When the reaction Ir(EtCp)* + O* → Ir(cyclo[C(CHCH3)CHCHCHCH])* + OH* on Ir(111) is calculated with harmonic transition-state theory on optB88-vdW//rev-vdW-DF2 (remark: the same calculation in rev-vdW-DF2 missed its lab check on barriers), the log10(k_f/s⁻¹) at 200 °C, per site at unit coverages is 1.1, the log10(k_f/s⁻¹) at 300 °C, per site at unit coverages is 3.1, the log10(k_f/s⁻¹) at 400 °C, per site at unit coverages is 4.6 and the log10 of the reverse rate coefficient in s⁻¹ per surface site at 300 °C, for unit coverages of the reacting species is 7.9.
We ran harmonic transition-state theory on optB88-vdW//rev-vdW-DF2 on H abstraction from adsorbed SiH3OC(CH3)(CHC(CH3)(O)), giving SiH2OC(CH3)(CHC(CH3)(O))* + H*, on Co/Si-terminated CoSi(100) (remark: the same calculation in rev-vdW-DF2 missed its lab check on barriers; a lower, chelated state may have been missed; it probably has a faster way to split) and found that its log10 of the rate constant of the forward reaction in s⁻¹ at 200 °C is 11.0, its log10 of the rate constant of the forward reaction in s⁻¹ at 300 °C is 11.3 and its log10 of the rate constant of the forward reaction in s⁻¹ at 400 °C is 11.6.
We ran harmonic transition-state theory on rev-vdW-DF2 on the reaction Sc(MeCp)3* → Sc(MeCp)2* + (MeCp)* on Al/Sc-terminated Al3Sc(111) (remark: this method missed its lab check on barriers; only an estimate, as no saddle converged) and found that its log10 of the rate constant of the forward reaction in s⁻¹ at 200 °C is 4.6, its log10 of the rate constant of the forward reaction in s⁻¹ at 300 °C is 6.0, its log10 of the rate constant of the forward reaction in s⁻¹ at 400 °C is 7.0, its log10 of the reverse rate coefficient in s⁻¹ per surface site at 300 °C, for unit coverages of the reacting species is -0.8 and its log10 of the reaction probability per incident gas molecule at 300 °C is -0.1.
When the reaction MoH2* + H* → MoH* + H2* on Mo(110) is calculated with harmonic transition-state theory on r2SCAN+rVV10//rev-vdW-DF2 (remark: the same calculation in rev-vdW-DF2 missed its lab check on barriers; only an estimate, as no saddle converged), the log10(k_f/s⁻¹) at 200 °C, per site at unit coverages is 0.4, the log10(k_f/s⁻¹) at 300 °C, per site at unit coverages is 2.8, the log10(k_f/s⁻¹) at 400 °C, per site at unit coverages is 4.5 and the log10 of the reverse rate coefficient in s⁻¹ per surface site at 300 °C, for unit coverages of the reacting species is 11.4.
When the reaction Ti(NH)Cl3* → Ti(NH)Cl2* + Cl* on N/Ti-terminated TiN(100) is calculated with harmonic transition-state theory on r2SCAN+rVV10//rev-vdW-DF2 (remark: the same calculation in rev-vdW-DF2 missed its lab check on barriers), the log10 of the rate constant of the forward reaction in s⁻¹ at 200 °C is 3.3, the log10 of the rate constant of the forward reaction in s⁻¹ at 300 °C is 5.0, the log10 of the rate constant of the forward reaction in s⁻¹ at 400 °C is 6.2 and the log10 of the reverse rate coefficient in s⁻¹ per surface site at 300 °C, for unit coverages of the reacting species is 9.4.
When the elementary step AlH2F* → AlHF* + H* at the Al/Co-terminated (110) surface of CoAl is calculated with harmonic transition-state theory on RPBE//rev-vdW-DF2, the log10 of the rate constant of the forward reaction in s⁻¹ at 200 °C is 13.0, the log10 of the rate constant of the forward reaction in s⁻¹ at 300 °C is 13.1, the log10 of the rate constant of the forward reaction in s⁻¹ at 400 °C is 13.1, the log10 of the reverse rate coefficient in s⁻¹ per surface site at 300 °C, for unit coverages of the reacting species is 11.6 and the log10 of the reaction probability per incident gas molecule at 300 °C is 0.0.
When the reaction AlH2(N(CH3)2)* → AlH(N(CH3)2)* + H* on Al/Ni-terminated NiAl(110) is calculated with harmonic transition-state theory on r2SCAN+rVV10//rev-vdW-DF2 (remark: the same calculation in rev-vdW-DF2 missed its lab check on barriers), the log10 of the rate constant of the forward reaction in s⁻¹ at 200 °C is 12.4, the log10 of the rate constant of the forward reaction in s⁻¹ at 300 °C is 12.6, the log10 of the rate constant of the forward reaction in s⁻¹ at 400 °C is 12.8, the log10 of the reverse rate coefficient in s⁻¹ per surface site at 300 °C, for unit coverages of the reacting species is 11.5 and the log10 of the reaction probability per incident gas molecule at 300 °C is 0.0.
We ran harmonic transition-state theory on rev-vdW-DF2 on the CH3C(O)O* + O* → CH2C(O)O* + OH* step on the (111) surface of Rh (remark: this method missed its lab check on barriers) and found that its log10(k_f/s⁻¹) at 200 °C, per site at unit coverages is -5.9, its log10(k_f/s⁻¹) at 300 °C, per site at unit coverages is -2.8, its log10(k_f/s⁻¹) at 400 °C, per site at unit coverages is -0.6 and its log10 of the reverse rate coefficient in s⁻¹ per surface site at 300 °C, for unit coverages of the reacting species is 3.5.